Relaxed structures from a DFT study of a Si vacancy near the interface of pseudomorphic Ge on Si(001)

They can include metastable forms and reference structures, such as a clean host or a free molecule. Learned potentials proposed many of the starting structures, and made any amorphous part.

A periodic cell (Ge120Si119, charge -3, net moment 1 μB), relaxed in r2SCAN:
239
Lattice="12.174 0 0 0 12.174 0 0 0 33.8162" pbc="T T T"
Ge 7.928 0.616 0.704
Ge 11.582 1.833 0.701
Ge 3.06 3.052 0.701
Ge 6.71 4.268 0.703
Ge 10.364 5.484 0.703
Ge 1.842 6.703 0.701
Ge 5.493 7.92 0.702
Ge 9.145 9.137 0.704
Ge 0.625 10.356 0.702
Ge 4.278 11.575 0.701
Ge 0.005 0.004 2.172
Ge 3.658 1.223 2.172
Ge 7.309 2.438 2.174
Ge 10.963 3.655 2.173
Ge 2.44 4.874 2.172
Ge 6.092 6.091 2.173
Ge 9.744 7.306 2.173
Ge 1.222 8.525 2.172
Ge 4.875 9.744 2.171
Ge 8.526 10.96 2.174
Ge 1.829 0.613 3.633
Ge 5.481 1.828 3.637
Ge 9.133 3.047 3.635
Ge 0.611 4.266 3.635
Ge 4.263 5.482 3.635
Ge 7.915 6.699 3.636
Ge 11.567 7.918 3.634
Ge 3.046 9.134 3.633
Ge 6.697 10.35 3.635
Ge 10.35 11.569 3.635
Ge 9.731 1.217 5.101
Ge 1.212 2.435 5.097
Ge 4.864 3.652 5.099
Ge 8.515 4.869 5.101
Ge 12.165 6.088 5.1
Ge 3.645 7.305 5.099
Ge 7.296 8.521 5.101
Ge 10.948 9.739 5.101
Ge 2.427 10.957 5.097
Ge 6.079 12.171 5.101
Ge 7.902 0.606 6.566
Ge 11.557 1.826 6.562
Ge 3.036 3.042 6.562
Ge 6.687 4.258 6.566
Ge 10.336 5.481 6.566
Ge 1.816 6.696 6.563
Ge 5.468 7.91 6.567
Ge 9.119 9.131 6.566
Ge 0.6 10.348 6.563
Ge 4.25 11.559 6.565
Ge 3.635 1.212 8.027
Ge 7.284 2.428 8.032
Ge 10.94 3.649 8.026
Ge 2.416 4.865 8.027
Ge 6.069 6.08 8.032
Ge 9.717 7.303 8.035
Ge 1.199 8.519 8.029
Ge 4.846 9.729 8.036
Ge 8.499 10.952 8.034
Ge 12.155 12.171 8.028
Ge 1.807 0.604 9.489
Ge 5.454 1.816 9.497
Ge 9.112 3.037 9.488
Ge 0.59 4.256 9.492
Ge 4.239 5.469 9.493
Ge 7.887 6.696 9.502
Ge 11.545 7.912 9.493
Ge 3.018 9.118 9.503
Ge 6.668 10.343 9.499
Ge 10.327 11.561 9.493
Ge 9.712 1.211 10.958
Ge 1.188 2.425 10.956
Ge 4.831 3.638 10.96
Ge 8.497 4.859 10.952
Ge 12.15 6.082 10.955
Ge 3.618 7.282 10.969
Ge 7.26 8.518 10.973
Ge 10.927 9.734 10.96
Ge 2.404 10.95 10.958
Ge 6.052 12.165 10.969
Ge 7.885 0.6 12.421
Ge 11.539 1.811 12.423
Ge 3.003 3.026 12.432
Ge 6.663 4.25 12.406
Ge 10.325 5.468 12.412
Ge 1.795 6.663 12.44
Ge 5.425 7.916 12.443
Ge 9.095 9.129 12.422
Ge 0.579 10.343 12.423
Ge 4.218 11.559 12.435
Ge 3.589 1.201 13.912
Ge 7.265 2.429 13.876
Ge 10.931 3.643 13.879
Ge 2.373 4.822 13.923
Ge 6.049 6.068 13.873
Ge 9.708 7.291 13.87
Ge 1.195 8.51 13.876
Ge 4.794 9.74 13.921
Ge 8.492 10.953 13.894
Ge 12.134 12.16 13.898
Ge 5.436 1.817 15.334
Ge 9.101 3.034 15.323
Ge 4.225 5.457 15.338
Ge 7.878 6.685 15.324
Ge 11.542 7.9 15.317
Ge 6.648 10.348 15.341
Ge 1.764 0.583 15.398
Ge 0.554 4.173 15.411
Ge 2.951 9.162 15.407
Ge 10.314 11.552 15.368
Ge 9.706 1.233 16.81
Ge 4.808 3.624 16.812
Ge 8.493 4.861 16.788
Ge 12.152 6.075 16.783
Ge 3.628 7.297 16.789
Ge 7.283 8.515 16.786
Ge 10.964 9.709 16.806
Ge 6.016 12.168 16.81
Ge 1.067 2.317 16.946
Ge 2.255 10.952 16.946
Si 7.877 0.58 18.176
Si 2.975 2.987 18.222
Si 6.664 4.241 18.19
Si 10.329 5.484 18.186
Si 1.813 6.681 18.186
Si 5.462 7.917 18.183
Si 9.109 9.154 18.171
Si 4.184 11.561 18.217
Si 11.417 1.604 18.441
Si 0.377 10.442 18.438
Si 7.27 2.41 19.538
Si 10.92 3.64 19.517
Si 2.416 4.853 19.541
Si 6.09 6.091 19.531
Si 9.762 7.334 19.524
Si 1.233 8.527 19.515
Si 4.94 9.768 19.541
Si 8.806 11.059 19.518
Si 3.483 1.153 19.609
Si 11.23 11.861 20.245
Si 6.866 10.412 20.815
Si 1.534 0.503 20.902
Si 5.412 1.798 20.879
Si 9.12 3.043 20.902
Si 0.59 4.233 20.893
Si 4.262 5.478 20.885
Si 7.936 6.715 20.875
Si 11.607 7.924 20.899
Si 3.079 9.157 20.88
Si 9.954 1.141 22.021
Si 11.102 9.937 22.018
Si 6.168 0.007 22.212
Si 1.247 2.414 22.249
Si 4.891 3.653 22.238
Si 8.539 4.888 22.234
Si 0.024 6.082 22.236
Si 3.687 7.326 22.232
Si 7.375 8.577 22.205
Si 2.477 10.988 22.247
Si 8.078 0.619 23.458
Si 9.272 9.233 23.453
Si 11.577 1.855 23.578
Si 3.07 3.053 23.592
Si 6.727 4.271 23.587
Si 10.375 5.492 23.593
Si 1.859 6.705 23.59
Si 5.539 7.942 23.567
Si 0.654 10.34 23.576
Si 4.334 11.572 23.571
Si 0.04 0.013 24.919
Si 3.706 1.221 24.935
Si 7.393 2.415 24.88
Si 6.129 6.11 24.935
Si 9.797 7.381 24.876
Si 4.918 9.751 24.942
Si 8.591 10.982 24.883
Si 10.987 3.667 24.954
Si 2.473 4.881 24.951
Si 1.254 8.531 24.951
Si 1.866 0.616 26.288
Si 5.552 1.83 26.265
Si 9.163 3.057 26.3
Si 0.643 4.275 26.308
Si 4.304 5.499 26.302
Si 7.974 6.74 26.264
Si 11.599 7.926 26.299
Si 3.087 9.14 26.302
Si 6.764 10.366 26.269
Si 10.392 11.58 26.285
Si 6.136 0.008 27.643
Si 4.924 3.656 27.639
Si 8.559 4.9 27.64
Si 7.349 8.543 27.648
Si 9.776 1.226 27.657
Si 1.258 2.44 27.657
Si 0.03 6.1 27.666
Si 3.691 7.318 27.668
Si 10.99 9.755 27.657
Si 2.471 10.967 27.659
Si 7.95 0.619 29.02
Si 11.601 1.834 29.02
Si 3.089 3.053 29.009
Si 6.735 4.284 29.01
Si 10.377 5.488 29.023
Si 1.858 6.71 29.025
Si 5.521 7.931 29.018
Si 9.166 9.143 29.023
Si 0.642 10.359 29.022
Si 4.303 11.577 29.01
Si 0.028 0.008 30.387
Si 3.686 1.226 30.379
Si 7.336 2.45 30.377
Si 10.983 3.658 30.385
Si 2.466 4.875 30.38
Si 6.116 6.1 30.384
Si 9.765 7.313 30.388
Si 1.244 8.532 30.39
Si 4.9 9.752 30.384
Si 8.549 10.966 30.388
Si 1.856 0.619 31.747
Si 5.507 1.84 31.747
Si 0.636 4.269 31.747
Si 4.286 5.49 31.748
Si 9.156 3.052 31.752
Si 7.938 6.704 31.754
Si 11.589 7.921 31.754
Si 3.071 9.143 31.75
Si 6.721 10.359 31.754
Si 10.373 11.574 31.754
Si 6.106 0.011 33.108
Si 9.757 1.223 33.111
Si 1.237 2.441 33.107
Si 4.888 3.661 33.107
Si 8.54 4.875 33.111
Si 0.019 6.091 33.109
Si 3.67 7.312 33.108
Si 7.321 8.528 33.111
Si 10.974 9.745 33.112
Si 2.455 10.965 33.109

A periodic cell (Ge120Si119, charge -3, net moment 1 μB), relaxed in r2SCAN:
239
Lattice="12.174 0 0 0 12.174 0 0 0 33.8162" pbc="T T T"
Ge 7.894 0.603 0.702
Ge 11.548 1.822 0.704
Ge 3.027 3.038 0.702
Ge 6.678 4.255 0.701
Ge 10.33 5.474 0.703
Ge 1.808 6.691 0.703
Ge 5.46 7.906 0.7
Ge 9.111 9.126 0.702
Ge 0.591 10.342 0.704
Ge 4.241 11.557 0.701
Ge 3.643 1.214 2.171
Ge 7.296 2.433 2.172
Ge 10.949 3.651 2.173
Ge 2.427 4.868 2.172
Ge 6.078 6.085 2.172
Ge 9.73 7.303 2.173
Ge 1.21 8.52 2.174
Ge 4.861 9.736 2.171
Ge 8.513 10.955 2.172
Ge 12.166 12.172 2.174
Ge 1.821 0.609 3.635
Ge 5.472 1.825 3.633
Ge 9.126 3.041 3.634
Ge 0.604 4.261 3.636
Ge 4.255 5.478 3.634
Ge 7.907 6.694 3.634
Ge 11.559 7.912 3.635
Ge 3.039 9.131 3.636
Ge 6.689 10.346 3.633
Ge 10.343 11.565 3.635
Ge 6.09 0.002 5.097
Ge 9.745 1.219 5.101
Ge 1.222 2.438 5.101
Ge 4.873 3.654 5.098
Ge 8.527 4.87 5.098
Ge 0.004 6.09 5.101
Ge 3.655 7.306 5.099
Ge 7.307 8.524 5.098
Ge 10.961 9.742 5.1
Ge 2.44 10.962 5.101
Ge 7.919 0.611 6.562
Ge 11.574 1.829 6.567
Ge 3.052 3.049 6.566
Ge 6.704 4.263 6.562
Ge 10.356 5.479 6.565
Ge 1.832 6.701 6.566
Ge 5.483 7.917 6.562
Ge 9.136 9.133 6.562
Ge 0.617 10.353 6.564
Ge 4.269 11.574 6.566
Ge 0.02 0.006 8.034
Ge 3.673 1.229 8.035
Ge 7.32 2.439 8.028
Ge 10.975 3.657 8.034
Ge 2.45 4.878 8.032
Ge 6.103 6.092 8.026
Ge 9.753 7.309 8.026
Ge 1.235 8.531 8.031
Ge 4.885 9.747 8.027
Ge 8.537 10.962 8.027
Ge 1.851 0.616 9.5
Ge 5.501 1.842 9.503
Ge 9.148 3.047 9.493
Ge 0.631 4.264 9.5
Ge 4.281 5.489 9.493
Ge 7.929 6.703 9.49
Ge 11.581 7.923 9.488
Ge 3.064 9.143 9.496
Ge 6.712 10.355 9.49
Ge 10.366 11.572 9.492
Ge 6.115 0.009 10.958
Ge 9.767 1.225 10.959
Ge 1.257 2.442 10.971
Ge 4.901 3.677 10.97
Ge 8.542 4.877 10.954
Ge 0.023 6.101 10.952
Ge 3.688 7.321 10.959
Ge 7.332 8.534 10.956
Ge 10.98 9.748 10.958
Ge 2.468 10.967 10.97
Ge 7.941 0.616 12.422
Ge 11.599 1.83 12.422
Ge 3.093 3.043 12.441
Ge 6.725 4.296 12.441
Ge 10.368 5.491 12.411
Ge 1.857 6.709 12.406
Ge 5.516 7.933 12.431
Ge 9.154 9.148 12.424
Ge 0.635 10.359 12.421
Ge 4.303 11.573 12.436
Ge 0.029 0.005 13.894
Ge 3.725 1.219 13.919
Ge 7.326 2.448 13.876
Ge 10.985 3.667 13.869
Ge 2.471 4.89 13.873
Ge 6.147 6.136 13.922
Ge 9.763 7.314 13.879
Ge 1.255 8.529 13.874
Ge 4.933 9.757 13.912
Ge 8.559 10.973 13.898
Ge 1.873 0.61 15.341
Ge 9.153 3.057 15.317
Ge 0.642 4.273 15.324
Ge 4.296 5.5 15.338
Ge 11.594 7.923 15.322
Ge 3.084 9.141 15.333
Ge 5.568 1.796 15.405
Ge 7.967 6.786 15.412
Ge 6.757 10.375 15.399
Ge 10.381 11.58 15.367
Ge 9.728 1.248 16.807
Ge 1.236 2.442 16.786
Ge 4.893 3.66 16.789
Ge 8.542 4.882 16.783
Ge 0.027 6.097 16.788
Ge 3.712 7.333 16.811
Ge 10.989 9.724 16.808
Ge 2.505 10.963 16.809
Ge 6.264 0.008 16.944
Ge 7.454 8.641 16.947
Si 11.585 1.803 18.17
Si 3.059 3.041 18.183
Si 6.708 4.275 18.187
Si 10.365 5.473 18.187
Si 1.857 6.717 18.19
Si 5.545 7.97 18.223
Si 0.644 10.378 18.175
Si 4.337 11.571 18.217
Si 8.142 0.512 18.439
Si 9.279 9.354 18.439
Si 3.581 1.189 19.542
Si 7.289 2.428 19.515
Si 10.933 3.623 19.524
Si 2.431 4.866 19.53
Si 6.105 6.103 19.541
Si 9.775 7.317 19.518
Si 1.25 8.547 19.537
Si 11.89 12.071 19.518
Si 5.036 9.804 19.609
Si 9.47 11.27 20.244
Si 1.655 0.544 20.815
Si 5.442 1.8 20.881
Si 9.088 3.031 20.899
Si 0.586 4.242 20.875
Si 4.259 5.479 20.884
Si 7.931 6.724 20.893
Si 11.575 7.915 20.903
Si 3.108 9.158 20.878
Si 6.986 10.455 20.899
Si 9.596 1.019 22.02
Si 10.742 9.817 22.022
Si 1.145 2.379 22.205
Si 4.832 3.631 22.232
Si 8.496 4.873 22.235
Si 12.155 6.069 22.233
Si 3.63 7.304 22.238
Si 7.273 8.543 22.248
Si 2.352 10.949 22.212
Si 6.044 12.142 22.246
Si 11.423 1.725 23.455
Si 0.443 10.336 23.46
Si 7.868 0.615 23.575
Si 2.981 3.014 23.567
Si 6.662 4.251 23.589
Si 10.319 5.463 23.593
Si 1.793 6.685 23.587
Si 5.451 7.903 23.592
Si 9.118 9.101 23.577
Si 4.187 11.558 23.571
Si 3.602 1.204 24.942
Si 7.267 2.423 24.95
Si 10.898 3.576 24.878
Si 2.391 4.845 24.935
Si 1.128 8.54 24.881
Si 4.814 9.735 24.934
Si 8.479 10.941 24.919
Si 12.103 12.148 24.883
Si 6.047 6.074 24.95
Si 9.707 7.289 24.953
Si 1.756 0.589 26.269
Si 5.434 1.816 26.301
Si 9.095 3.03 26.299
Si 0.547 4.216 26.265
Si 4.216 5.457 26.301
Si 7.877 6.68 26.308
Si 11.53 7.899 26.3
Si 2.969 9.125 26.266
Si 6.654 10.34 26.288
Si 10.302 11.549 26.285
Si 1.171 2.412 27.649
Si 12.135 6.056 27.64
Si 3.597 7.299 27.64
Si 2.383 10.947 27.644
Si 9.704 1.2 27.657
Si 4.829 3.637 27.668
Si 8.49 4.854 27.666
Si 7.262 8.514 27.657
Si 10.918 9.729 27.657
Si 6.049 12.162 27.658
Si 7.878 0.597 29.021
Si 11.527 1.813 29.023
Si 2.999 3.025 29.018
Si 6.662 4.246 29.024
Si 10.317 5.468 29.023
Si 1.785 6.672 29.01
Si 5.431 7.903 29.009
Si 9.092 9.121 29.02
Si 0.569 10.336 29.02
Si 4.216 11.553 29.01
Si 3.619 1.204 30.384
Si 7.276 2.423 30.389
Si 10.928 3.643 30.388
Si 2.403 4.856 30.383
Si 6.054 6.08 30.38
Si 9.71 7.297 30.385
Si 1.183 8.505 30.378
Si 4.833 9.729 30.379
Si 8.491 10.948 30.388
Si 12.144 12.164 30.388
Si 4.233 5.467 31.748
Si 7.884 6.688 31.748
Si 3.012 9.117 31.746
Si 6.663 10.338 31.747
Si 1.798 0.599 31.753
Si 5.449 1.815 31.75
Si 9.104 3.035 31.754
Si 0.582 4.253 31.754
Si 11.537 7.905 31.752
Si 10.32 11.557 31.754
Si 9.719 1.212 33.112
Si 1.198 2.428 33.111
Si 4.85 3.644 33.108
Si 8.501 4.865 33.109
Si 12.153 6.082 33.111
Si 3.631 7.296 33.107
Si 7.283 8.516 33.107
Si 10.937 9.733 33.112
Si 2.413 10.946 33.108
Si 6.065 12.165 33.109

A periodic cell (Ge120Si119, charge -2), relaxed in r2SCAN:
239
Lattice="12.174 0 0 0 12.174 0 0 0 33.8162" pbc="T T T"
Ge 7.913 0.609 0.708
Ge 11.564 1.827 0.707
Ge 3.042 3.044 0.709
Ge 6.696 4.261 0.707
Ge 10.347 5.478 0.705
Ge 1.824 6.696 0.708
Ge 5.478 7.913 0.709
Ge 9.13 9.13 0.707
Ge 0.607 10.348 0.708
Ge 4.26 11.565 0.711
Ge 12.172 0.001 2.174
Ge 3.651 1.218 2.176
Ge 7.304 2.436 2.174
Ge 10.955 3.653 2.174
Ge 2.433 4.87 2.175
Ge 6.087 6.087 2.175
Ge 9.739 7.304 2.174
Ge 1.216 8.521 2.174
Ge 4.869 9.739 2.176
Ge 8.521 10.956 2.174
Ge 1.824 0.609 3.635
Ge 5.478 1.827 3.635
Ge 9.13 3.044 3.635
Ge 0.607 4.261 3.635
Ge 4.26 5.478 3.635
Ge 7.914 6.696 3.635
Ge 11.564 7.913 3.635
Ge 3.042 9.13 3.635
Ge 6.696 10.348 3.635
Ge 10.347 11.565 3.635
Ge 6.088 0.001 5.097
Ge 9.738 1.218 5.098
Ge 1.216 2.435 5.098
Ge 4.869 3.653 5.098
Ge 8.522 4.87 5.099
Ge 12.172 6.087 5.1
Ge 3.651 7.304 5.099
Ge 7.305 8.522 5.098
Ge 10.956 9.739 5.098
Ge 2.433 10.956 5.097
Ge 7.913 0.608 6.561
Ge 11.564 1.827 6.561
Ge 3.042 3.044 6.56
Ge 6.696 4.261 6.56
Ge 10.347 5.479 6.564
Ge 1.824 6.696 6.561
Ge 5.478 7.913 6.56
Ge 9.13 9.13 6.561
Ge 0.607 10.348 6.561
Ge 4.26 11.565 6.556
Ge 12.172 0.001 8.025
Ge 3.651 1.216 8.021
Ge 7.305 2.435 8.025
Ge 10.958 3.652 8.028
Ge 2.433 4.87 8.024
Ge 6.087 6.086 8.024
Ge 9.736 7.305 8.028
Ge 1.216 8.522 8.025
Ge 4.87 9.741 8.02
Ge 8.522 10.956 8.025
Ge 1.825 0.61 9.485
Ge 5.476 1.822 9.482
Ge 9.13 3.044 9.489
Ge 0.611 4.26 9.491
Ge 4.26 5.478 9.485
Ge 7.909 6.697 9.491
Ge 11.564 7.913 9.489
Ge 3.044 9.135 9.482
Ge 6.695 10.346 9.485
Ge 10.347 11.565 9.489
Ge 4.865 3.648 10.944
Ge 3.655 7.309 10.944
Ge 2.432 10.958 10.948
Ge 6.088 12.173 10.948
Ge 9.739 1.218 10.953
Ge 1.223 2.434 10.956
Ge 8.52 4.87 10.953
Ge 0.001 6.087 10.953
Ge 7.297 8.523 10.956
Ge 10.955 9.739 10.953
Ge 7.912 0.608 12.413
Ge 11.568 1.825 12.414
Ge 3.052 3.038 12.421
Ge 6.687 4.256 12.406
Ge 10.347 5.479 12.416
Ge 1.834 6.701 12.406
Ge 5.468 7.92 12.421
Ge 9.126 9.132 12.414
Ge 0.608 10.35 12.414
Ge 4.26 11.566 12.409
Ge 0 -0.001 13.88
Ge 3.672 1.21 13.888
Ge 7.301 2.436 13.875
Ge 10.956 3.651 13.877
Ge 2.441 4.875 13.869
Ge 6.079 6.082 13.869
Ge 9.739 7.306 13.878
Ge 1.22 8.521 13.875
Ge 4.848 9.748 13.888
Ge 8.521 10.958 13.88
Ge 1.835 0.606 15.336
Ge 9.129 3.031 15.335
Ge 0.615 4.272 15.323
Ge 4.26 5.479 15.343
Ge 7.905 6.685 15.323
Ge 11.566 7.926 15.335
Ge 6.686 10.351 15.336
Ge 10.347 11.566 15.343
Ge 5.504 1.803 15.361
Ge 3.016 9.154 15.362
Ge 9.741 1.219 16.812
Ge 1.226 2.446 16.777
Ge 4.886 3.645 16.805
Ge 8.526 4.865 16.792
Ge 12.168 6.092 16.792
Ge 3.635 7.312 16.805
Ge 7.294 8.511 16.777
Ge 10.953 9.739 16.812
Ge 2.376 10.973 16.854
Ge 6.144 12.158 16.854
Si 11.594 1.824 18.186
Si 3.043 3.05 18.194
Si 6.724 4.218 18.211
Si 10.347 5.479 18.201
Si 1.796 6.74 18.211
Si 5.477 7.908 18.194
Si 9.1 9.134 18.186
Si 4.26 11.566 18.202
Si 8.016 0.486 18.295
Si 0.504 10.471 18.295
Si 10.954 3.643 19.529
Si 2.42 4.89 19.539
Si 6.1 6.068 19.539
Si 9.74 7.315 19.529
Si 3.61 1.21 19.558
Si 7.358 2.369 19.557
Si 1.162 8.588 19.557
Si 4.91 9.748 19.558
Si 11.83 0.062 19.7
Si 8.864 10.895 19.7
Si 1.695 0.621 20.847
Si 6.825 10.337 20.847
Si 5.486 1.794 20.888
Si 9.218 2.876 20.934
Si 0.585 4.304 20.899
Si 4.26 5.479 20.894
Si 7.935 6.654 20.899
Si 11.476 8.082 20.934
Si 3.034 9.164 20.888
Si 10.009 0.894 22.106
Si 10.685 10.064 22.107
Si 4.888 3.639 22.239
Si 8.563 4.782 22.223
Si 12.131 6.175 22.223
Si 3.633 7.318 22.239
Si 2.376 10.995 22.23
Si 6.145 12.137 22.23
Si 1.215 2.46 22.252
Si 7.306 8.498 22.252
Si 8.048 0.575 23.506
Si 0.473 10.382 23.506
Si 11.561 1.834 23.601
Si 3.053 3.051 23.593
Si 6.723 4.239 23.591
Si 10.347 5.479 23.596
Si 1.797 6.719 23.591
Si 5.467 7.907 23.593
Si 9.133 9.123 23.601
Si 4.26 11.566 23.56
Si 3.667 1.214 24.943
Si 7.354 2.385 24.904
Si 2.428 4.883 24.944
Si 6.092 6.074 24.944
Si 1.166 8.573 24.904
Si 4.853 9.744 24.943
Si 0.012 0.011 24.953
Si 10.965 3.658 24.955
Si 9.729 7.3 24.956
Si 8.508 10.947 24.953
Si 1.838 0.604 26.31
Si 5.51 1.818 26.284
Si 9.134 3.042 26.304
Si 0.613 4.266 26.315
Si 4.26 5.479 26.303
Si 7.907 6.692 26.316
Si 11.56 7.916 26.304
Si 3.01 9.14 26.284
Si 6.682 10.354 26.31
Si 10.347 11.566 26.303
Si 6.083 0.002 27.674
Si 9.741 1.216 27.669
Si 1.225 2.433 27.669
Si 4.879 3.644 27.653
Si 8.517 4.863 27.671
Si 0.003 6.095 27.671
Si 3.641 7.313 27.654
Si 7.295 8.524 27.669
Si 10.953 9.742 27.669
Si 2.437 10.956 27.675
Si 7.913 0.61 29.032
Si 11.568 1.826 29.03
Si 3.053 3.041 29.026
Si 6.692 4.258 29.032
Si 10.347 5.479 29.028
Si 1.828 6.699 29.032
Si 5.467 7.916 29.026
Si 9.126 9.132 29.03
Si 0.607 10.348 29.032
Si 4.26 11.566 29.038
Si 0 0 30.396
Si 3.651 1.218 30.398
Si 7.301 2.433 30.397
Si 10.958 3.653 30.392
Si 2.439 4.869 30.39
Si 6.081 6.088 30.39
Si 9.736 7.304 30.392
Si 1.219 8.524 30.397
Si 4.869 9.74 30.398
Si 8.52 10.957 30.396
Si 1.825 0.61 31.761
Si 5.477 1.825 31.762
Si 9.13 3.044 31.756
Si 0.611 4.261 31.755
Si 4.26 5.479 31.759
Si 7.909 6.696 31.755
Si 11.564 7.913 31.756
Si 3.043 9.132 31.762
Si 6.695 10.347 31.761
Si 10.347 11.566 31.759
Si 6.086 -0.001 33.12
Si 9.738 1.218 33.116
Si 1.216 2.437 33.118
Si 4.869 3.653 33.118
Si 8.52 4.87 33.115
Si 0 6.087 33.114
Si 3.651 7.305 33.118
Si 7.304 8.521 33.117
Si 10.956 9.739 33.116
Si 2.435 10.958 33.12
